compound; symmetry; system; functional; result
Rb3Ba70(BO3)24P23; P-3m1; -; r2SCAN; volume 23 Å^3/atom
tetragonal KBaPtInTe4; I4/mcm; -; r²SCANh; enthalpy of formation -1.0 eV/atom
tetragonal Li2FeAlO4; I-4; -; r²SCAN+U; "ρ_calc 3.15 g/cm^3; decomposition energy (negative if stable) 54 meV/atom"
tetragonal Rb3LiZn2Mo4O16; I-42d; -; r2SCAN; "ρ_calc 4.10 g/cm^3; decomposition energy (negative if stable) -1 meV/atom; cohesive energy of the solid 5.04 eV/atom"
AcTeBr; Pnma; -; r2SCAN; magnetic moment per atom 0.0 μB per atom
monoclinic Rb2KNaCa4I12; C2/m; -; r²SCAN+rVV10; "ρ_calc 3.56 g/cm^3; cohesive energy of the solid 3.25 eV/atom"
orthorhombic YNi4Ru(110) surface; Cmmm; -; r2SCAN; surface energy 2.0 J m⁻²
Ba7Ca16HgBr48; P-31m; -; r²SCAN0; enthalpy of formation -2.4 eV/atom
Ba3Au2Se2; P-3m1; -; the study of doping limits (r²SCAN, against HSE06's band edges); n-type Fermi-level pinning position below the conduction band edge -0.07 eV
tetragonal Hf2Ge2SbTe; P4/nmm; -; r²SCAN+rVV10; "ρ_calc 9.98 g/cm^3; decomposition energy (negative if stable) 4 meV/atom; cohesive energy of the solid 5.13 eV/atom; density of states at the Fermi level 0.24 per eV per atom"
Ca2Ag2InV3O12; Cc; (010) surface; r2SCAN; E_vac − E_VBM 6.2 eV
Cs2Sc5Th3As4Te6; R-3m; -; r2SCAN; bulk modulus 54 GPa